DFT results

We ran PBEsol on wurtzite-structure AlN with an overall cation-site In fraction of 25% and the dopants filling adjacent cation layers along c in turn (Al36In12N48 supercell, zero stress) (remark: not checked against measurements) and found that its lattice constant a is 3.206 Å and its c lattice parameter is 5.230 Å. When Pca2_1 ZrO2:La with 6.25% La on the cation sublattice and 1.56% compensating plus 1.56% uncompensated V_O on the O sublattice (zero external stress, single Zr30La2O62 SQS cell, concerted ferroelectric switching by O migration across the cation layers via Pbcm) is calculated with LDA (remark: not checked against measurements; an electronic state is unsure; a structure wasn't relaxed in its final electronic state; sensitive to the k-mesh or electronic state), the ferroelectric switching barrier is 115.1 meV per formula unit and the energy of the switched state relative to the initial state, with the dopant sites unchanged is -0.1 meV per formula unit. When the reaction MoCp2H2 → MoH2(C5H5)* + C5H5* (MoCp2H2 = bis(cyclopentadienyl)dihydridomolybdenum) at a full inhibitor layer of acetic acid (bound by AcOH → C2H3O2* + ½ H2; 5.6 per nm²) on bare TiN(100) (1.78 nm² cell) is calculated with rev-vdW-DF2//r2SCAN+rVV10 (remark: not checked against measurements; from a constrained structure, not a true saddle), the ΔE‡ relative to the separated reactants is 4.54 eV, the ETS − EIS, with the adsorbed state as initial state (IS) is 4.96 eV and the ETS(inhibited) − ETS(uninhibited), each at its best site is 6.21 eV. We ran ωB97M-V//ωB97X-D3(BJ) on the gas-phase dissociation ZnH(NEtMe)⁻ → ZnH + NEtMe⁻ (remark: not checked against measurements; the ion is at best metastable) and found that its dissociation energy D_0 is 2.10 eV. We ran PBE0-D3(BJ)//ωB97X-D3(BJ) on gaseous W(SiMe3)F5 (name: pentafluoro(trimethylsilyl)tungsten) (remark: not checked against measurements) and found that its vertical ionization potential is 9.58 eV, its IP_ad (cation rearranges during geometry optimization) is 6.83 eV, its EA_vert is 1.93 eV, its AEA is 2.58 eV and its anion vertical detachment energy is 3.31 eV. We ran r2SCAN-D4//PBE0-D3(BJ) on gaseous MoCl4(NCMe)2 (NCMe: acetonitrile) and found that its triplet → BS singlet spin-state energy ΔE is 30.9 kJ mol⁻¹. We ran r2SCAN on r2SCAN+rVV10 geometries on one CO2 molecule in Si32P4O74 model of phosphosilicate glass with one phosphorus atom per eight silicon atoms (remark: not checked against measurements; the glass is a bond-switching model; in some cells what the saddle joins is unconfirmed, or the barrier is only a lower bound for its path) and found that its median of ETS − E_gas for permeation over 5 cells (TS: highest point of the easiest path through the glass, gas: free-gas reference state) is 1.01 eV and its energy barrier for diffusion along the easiest path through the glass (highest point minus lowest-energy site, median of 5 supercells) is 1.19 eV. We ran ωB97X-D3(BJ) on gaseous [(GaF3)2]⁻ (doublet, rearranged, anion of: gallium trifluoride dimer) and found that its lowest Hirshfeld spin population (Nα − Nβ) on one F atom is 0.00 and its highest fluorine atomic spin population (Hirshfeld) is 0.08. When an O atom (bonded to 1 In and 3 Zn; 3.37 Å from the defect) at an O vacancy (charge +2; the missing O was bonded to 3 In and 1 Zn; nearest metals In at 2.0 Å, In at 2.2 Å, In at 2.6 Å, Zn at 2.8 Å and Zn at 2.9 Å) in amorphous In-Zn oxide (In:Zn = 1:3) is calculated with LAK on r2SCAN geometries (remark: such values missed their lab check; a learned potential made the glass; includes a lasting rearrangement of the glass; the sign means little, as η is near 1), the ¹⁷O QCC (C_Q) is -3.76 MHz. When the reaction Si(CH3)3(N(C(CH3)(NCH3))(CH3))* → Si(CH3)2(N(C(CH3)(NCH3))(CH3))* + CH3* on Ru(0001) is calculated with RPBE//rev-vdW-DF2 (remark: the reactant is unbound in this method, so this means little), the ETS − EIS, with the adsorbed reactant as initial state is 0.82 eV. When a single adsorbed gold atom on bare (0001)-oriented theta-TaN terminated by its tantalum plane is calculated with RPBE (remark: the same calculation in r2SCAN+rVV10 missed its lab check on barriers), the lowest hopping diffusion barrier is 0.241 eV. We ran LAK on Hf2NiP (P21/m) (r2SCAN structure, axes b < a < c) and found that its ρλ (constant λ, from direction-averaged σ) is 20.2 ×10⁻¹⁶ Ω m². We ran HSE06 on r2SCAN geometries (VASP) on S substituting for P at the (110) antiphase boundary in gallium monophosphide (F-43m, cubic) (with an in-plane translation away from the ideal structure, q = +1) (remark: not checked against measurements) and found that its ΔE_seg (site adjacent to the fault plane, nearest position, negative = segregation favored) is 0.554 eV and its segregation energy at the lowest-energy site near the fault (negative = bound) is -0.059 eV. We ran PBEsol at r2SCAN's lattice on the H_i–Sc_Hf complex in monoclinic hafnium dioxide (P21/c, monoclinic) (charge 0, C1 symmetry, local vibrational mode: the 2nd highest of 3, a bend or wag of H across its bond to O) and found that its ω_harm is 988 1/cm. When the aqueous cleavage of the Si-O bond of Si(OSiH3)F2-OSiH3 (a cluster model of SiO2) by HF (4 further explicit waters, etchant at 1 mol/L, associative path) is calculated with ωB97M-V/SMD//B3LYP-D4 (remark: this method missed its lab check), the ΔE_elec of the reactant complex vs. separated reactants is -32.6 kJ mol⁻¹, the ΔE_elec of TS1 (Si-F formation) vs. separated reactants is -39.6 kJ mol⁻¹, the ΔEel (separated reactants → INT1 adduct) is -65.1 kJ mol⁻¹, the E_elec of the Si–O bond-forming transition state TS2 relative to the sum of the isolated reactant energies is -29.3 kJ mol⁻¹, the electronic energy change on forming the second intermediate (an adduct) from the isolated reactants is -49.3 kJ mol⁻¹ and the relative electronic energy of TS3 (H transfer, separated reactants set to zero) is -45.6 kJ mol⁻¹. We ran scalar-relativistic LDA on the S + Hf system (two neutral atoms in free space) (lowest-energy state found, with respect to the isolated atoms) (remark: not checked against measurements; lacks spin-orbit coupling, which matters here) and found that its E_int at R = 0.9 Å is 192.2 eV, its E_int at R = 1 Å is 119.6 eV, its E_int at R = 1.1 Å is 74.65 eV, its E_int at R = 1.2 Å is 47.42 eV, its E_int at R = 1.3 Å is 29.40 eV and its E_int at R = 1.4 Å is 16.37 eV. When the Kr + Sr system (two neutral atoms in free space) (lowest-energy state found, with respect to the isolated atoms) is calculated with scalar-relativistic CCSD(T) (remark: not checked against measurements; less sure, as one determinant describes the pair poorly), the E_int at R = 1.1 Å is 139.0 eV and the E_int at R = 1.2 Å is 98.65 eV. When an O atom (bonded to 3 Ga; 3.52 Å from the defect) at an O vacancy (charge +2; the missing O was bonded to 3 Ga; nearest metals Ga at 2.3 Å, Ga at 2.4 Å, Ga at 2.7 Å, Ga at 3.0 Å and Ga at 3.3 Å) in amorphous Ga2O3 is calculated with r2SCAN (remark: not checked against measurements; a learned potential made the glass; without the cell's charged background, about 0.2 eV higher per unit of positive charge; with the core hole its sign may differ), the ΔEB(O 1s, initial state) with respect to the pristine-film O average is -0.45 eV and the initial-state chemical shift of the O 1s XPS binding energy from the same atom's defect-free value is -0.58 eV. We ran r2SCAN on the bcc W(110) / D022 Al3Nb(112) junction (listed bottom to top, 12:3 surface-cell match, strain ≤ 1%, close-packed rows parallel) (remark: an idealized interface) and found that its d_int between the lower W and the upper Al3Nb is 2.28 Å, its d_min(W–Al) across the lower W/upper Al3Nb interface is 2.63 Å and its d_min(W–Nb) across the lower W/upper Al3Nb interface is 2.73 Å. We ran rev-vdW-DF2 on splitting of chemisorbed SiFI3 into adsorbed SiFI2 and an iodine adatom on Si-terminated Mo3Si(110) (remark: this method missed its lab check; the barrier may be too low, as DFT didn't follow the whole path) and found that its ETS − EIS, with the adsorbed reactant as initial state is 0.17 eV and its apparent activation energy relative to the gas-phase reactant is -2.20 eV. When the reaction Ta-O + H2O → Ta-OH + H-O of one molecule with one Ta-O bond in a-Ta2O5 (at a typical 2.05 Å bond making Ta–O–Ta angles of 108° and 124°, target Ta bonded to 6 O, leaving O to 3 Ta) is calculated with r2SCAN+rVV10 (remark: barely checked against measurements; a learned potential made the glass; other bonds change too; probably about 0.2 eV too low, to judge by coupled cluster on molecules; the search is unsure in glasses with a metal; the attacked bond doesn't fully break; a higher saddle may lie on the way), the energy of the transition state with respect to the separated reactants (free molecule and glass) is 1.03 eV and the E_act with respect to the molecule's most favorable state next to the bond is 0.88 eV. When the aqueous cleavage of the Si-N bond of Si(NH2)3-NH2 (a cluster model of silicon nitride) by water (helped by acetic acid) (associative attack at 1 molar etchant, with 3 more water molecules included explicitly) is calculated with ωB97M-V/SMD//B3LYP-D4 (remark: this method missed its lab check), the Gibbs free energy of the fourth intermediate (adduct) relative to the separated reactants at 25 °C is -61.2 kJ mol⁻¹, the Gibbs free energy of the fifth intermediate (adduct) relative to the separated reactants at 25 °C is -63.7 kJ mol⁻¹, the free energy of the Si–N bond-breaking transition state TS4 relative to the isolated reactants at 25 °C is -26.4 kJ mol⁻¹ and the G_rel of the product complex (25 °C, reference: infinitely separated reactants) is -101.5 kJ mol⁻¹. We ran DD-r2SCAN on the V_Ga–Mn_Ga complex in gallium mononitride (spin state with total moment 4 μB for defect charge +1 and 5 μB for defect charge 0) (remark: the spin is unsure; from an extrapolated curve; such barriers missed their lab check, and real ones can be far lower) and found that its classical electron-capture energy barrier from the crossing of the configuration-coordinate curves, initial charge +1 is 0.95 eV and its classical thermal barrier for hole capture from the 1D configuration-coordinate model, starting charge state 0 is 0.11 eV. We ran r2SCAN on HSE06 geometries on the H_i–F_O complex in α-quartz silicon(IV) oxide (P3221, trigonal) (charge +1, spin 1/2, about C1 symmetry, nucleus: O with 2 Si at 1.61 to 1.62 Å, 2.48 Å from the atom with the most spin) (remark: this charge is never the stable one) and found that its oxygen-17 quadrupole coupling constant (QCC) is -5.09 MHz and its N↑ − N↓ in the atom's Voronoi cell is 0.016 electrons.